When an O atom (bonded to 2 In, 1 Ga and 1 Zn; 3.02 Å from the defect) at an O vacancy (charge +2; the missing O was bonded to 1 In, 2 Ga and 1 Zn; nearest metals In at 2.3 Å, Zn at 2.3 Å, Ga at 2.4 Å, Ga at 2.7 Å and Ga at 2.9 Å) in InGaZnO4 with an amorphous structure is calculated with HSE06 on r2SCAN geometries (remark: such values missed their lab check; a learned potential made the glass; includes a lasting rearrangement of the glass), the ¹⁷O quadrupole coupling constant (C_Q) is -1.99 MHz.